Simulation summary

According to LDA, Ga₁₆Ni₇Ti₆ (No. 225) (at 3 GPa) has a density of states within about 0.4 eV of the Fermi level of 0.429 states/eV per atom.